Calculated properties

* rhombohedral SnGe₃ (space group R3m, No. 160), biaxially strained by +0.5% in the (0001) plane: DFT (r2SCAN) DOS near EF (about ±0.2 eV) 0.042 states/eV per atom, ΔE vs. the undeformed cell 0.405 meV atom⁻¹, mean in-plane stress σ∥ (positive = tensile) 0.697 GPa
* tetragonal Ti₂CuGe (space group P4/mmm, No. 123), biaxially strained by -1% in the (001) plane: DFT (PBEsol) DOS near EF (about ±0.2 eV) 0.975 states/eV per atom, mean Fermi velocity ⟨vF⟩ 2.759 10⁵ m/s, ΔE vs. the undeformed cell 1.226 meV atom⁻¹, mean in-plane stress σ∥ (positive = tensile) -1.334 GPa
* Sc3W2Se (space group Immm): r2SCAN+SOC DOS near EF (about ±0.2 eV) 1.067 states/eV per atom
* A15 V₃Sn (space group Pm-3n, No. 223), -0.5% uniaxial deformation along [110]: r2SCAN+rVV10 DOS near EF (about ±0.2 eV) 1.414 states/eV per atom, ΔE vs. the undeformed cell 0.107 meV atom⁻¹, uniaxial stress σ (positive in tension) -0.291 GPa
* trigonal SnGe (space group P-3m1, No. 164), pressurized to 4 GPa: WC DOS near EF (about ±0.2 eV) 0.235 states/eV per atom, mean Fermi velocity ⟨vF⟩ 5.038 10⁵ m/s
* tetragonal Ta₂Pd (space group P4/nmm, No. 129): hybrid DFT (HSE06) DOS near EF (about ±0.2 eV) 0.664 states/eV per atom
* Mo2N (space group R-3m), at 8 GPa: WC DOS near EF (about ±0.2 eV) 0.556 states/eV per atom, mean Fermi velocity ⟨vF⟩ 4.224 10⁵ m/s
* tetragonal WZnAl₂ (space group I-4m2, No. 119): SOGGA DOS near EF (about ±0.2 eV) 0.142 states/eV per atom
* trigonal Ti₄V₂C₃ (space group P31m, No. 157): SCAN DOS near EF (about ±0.2 eV) 1.010 states/eV per atom
* cubic Ag₃Pd (space group Pm-3m, No. 221), lattice fixed to that of Ag₃Cu: rev-vdW-DF2 (remark: doubtful) DOS near EF (about ±0.2 eV) 0.267 states/eV per atom, mean Fermi velocity ⟨vF⟩ 9.117 10⁵ m/s
* Ta3W2Nb (space group P4/mmm): MS-B86bl DOS near EF (about ±0.2 eV) 0.954 states/eV per atom
* HfTa2VC3 (space group R3m): DFT (PBEsol) DOS near EF (about ±0.2 eV) 0.620 states/eV per atom, G_Hill 82.56 GPa, Hill-averaged Young's modulus 222.7 GPa, elastic tensor component C11 447.6 GPa, elastic tensor component C12 128.1 GPa, elastic tensor component C13 171.1 GPa
* tetragonal Sr₂CuZnO₄ (space group P4/mmm, No. 123), biaxially strained by -1% in the (001) plane: optB88-vdW DOS near EF (about ±0.2 eV) 0.089 states/eV per atom
* monoclinic Sc₄SbTe₄ (space group C2/m, No. 12): DFT (LDA) DOS near EF (about ±0.2 eV) 0.367 states/eV per atom
* hexagonal NbWGe (space group P-62m, No. 189): DFT (PBEsol) DOS near EF (about ±0.2 eV) 0.398 states/eV per atom, G_Hill 104.3 GPa, Hill-averaged Young's modulus 272.3 GPa, elastic tensor component C11 368.4 GPa, elastic tensor component C12 177.8 GPa, elastic tensor component C13 176.8 GPa
* TaSiC2 (space group R3m): DFT (LDA) DOS near EF (about ±0.2 eV) 0.386 states/eV per atom, mean Fermi velocity ⟨vF⟩ 3.730 10⁵ m/s
* trigonal Ta₂CN (space group P3m1, No. 156), (0001) plane strained biaxially by -3%, remaining dimensions unchanged: DFT (LDA) DOS near EF (about ±0.2 eV) 0.550 states/eV per atom, mean Fermi velocity ⟨vF⟩ 3.841 10⁵ m/s
* Sr2RuGaN (space group P4/mmm): DFT (PBEsol) DOS near EF (about ±0.2 eV) 0.414 states/eV per atom, G_Hill 37.90 GPa, Hill-averaged Young's modulus 97.00 GPa, elastic tensor component C11 125.6 GPa, elastic tensor component C12 7.71 GPa, elastic tensor component C13 38.12 GPa
* tetragonal Ti₅Ni₃ (space group P4/mmm, No. 123), lattice fixed to that of Ti₅Ir₃: WC DOS near EF (about ±0.2 eV) 1.150 states/eV per atom
* tetragonal Al₄AsSe₃ (space group I4/mmm, No. 139), lattice fixed to that of Al₄AsS₃: DFT (LDA) DOS near EF (about ±0.2 eV) 0.285 states/eV per atom
* Ti3Pb (space group Cmcm): DFT (LDA) DOS near EF (about ±0.2 eV) 1.065 states/eV per atom
* L12 Pt₃In, biaxially strained by -0.8% in the (111) plane: r2SCAN+D3(BJ) DOS near EF (about ±0.2 eV) 0.692 states/eV per atom, mean Fermi velocity ⟨vF⟩ 4.306 10⁵ m/s, ΔE vs. the undeformed cell 2.342 meV atom⁻¹, mean in-plane stress σ∥ (positive = tensile) -3.100 GPa
* MgInCu (space group P4/nmm): hybrid DFT (HSE06) (remark: doubtful) DOS near EF (about ±0.2 eV) 0.291 states/eV per atom
* hexagonal YW₂B₆ (space group P6/mmm, No. 191): DFT (PBEsol) DOS near EF (about ±0.2 eV) 0.426 states/eV per atom, G_Hill 161.1 GPa, Hill-averaged Young's modulus 404.6 GPa, elastic tensor component C11 541.1 GPa, elastic tensor component C12 108.2 GPa, elastic tensor component C13 220.7 GPa
* tetragonal MgNiO₂ (space group I4₁/amd, No. 141), biaxially strained by +1% in the (001) plane: DFT (PBEsol) (remark: not the ground state) DOS near EF (about ±0.2 eV) 0.270 states/eV per atom, electron spin polarization in an energy window around EF -18.44 %, largest atomic spin magnetic moment 1.424 μB, ΔE vs. the undeformed cell 1.847 meV atom⁻¹, mean in-plane stress σ∥ (positive = tensile) 3.270 GPa
* trigonal Sc₂S (space group P-3m1, No. 164), +3.6% uniaxial deformation along [1-100]: WC DOS near EF (about ±0.2 eV) 1.067 states/eV per atom, mean Fermi velocity ⟨vF⟩ 2.162 10⁵ m/s, ΔE vs. the undeformed cell 8.790 meV atom⁻¹, uniaxial stress σ (positive in tension) 3.785 GPa
* orthorhombic ZrMo₂C (space group Cmmm, No. 65): SG4 DOS near EF (about ±0.2 eV) 0.844 states/eV per atom, mean Fermi velocity ⟨vF⟩ 3.408 10⁵ m/s
* cubic Ni₃Si (space group Pm-3m, No. 221): DFT (LDA) DOS near EF (about ±0.2 eV) 0.529 states/eV per atom, mean Fermi velocity ⟨vF⟩ 1.549 10⁵ m/s
* cubic Hf₃TaN (space group Pm-3m, No. 221): DFT (PBEsol) DOS near EF (about ±0.2 eV) 0.565 states/eV per atom, G_Hill 103.9 GPa, Hill-averaged Young's modulus 261.6 GPa, elastic tensor component C11 297.3 GPa, elastic tensor component C12 122.9 GPa, elastic tensor component C44 116.7 GPa
* tetragonal MgAg₄Zn₂Ga (space group P4/mmm, No. 123), lattice fixed to that of MgPd₄Zn₂Ga: optPBE-vdW DOS near EF (about ±0.2 eV) 0.248 states/eV per atom
* tetragonal TiPd₂ (space group I4/mmm, No. 139): TPSS DOS near EF (about ±0.2 eV) 0.698 states/eV per atom, mean Fermi velocity ⟨vF⟩ 3.145 10⁵ m/s
* orthorhombic Ca₂CoO₃ (space group Immm, No. 71): PBEsol+SOC DOS near EF (about ±0.2 eV) 0.568 states/eV per atom, largest atomic spin magnetic moment 1.248 μB, magnitude of the largest atomic orbital magnetic moment 0.138 μB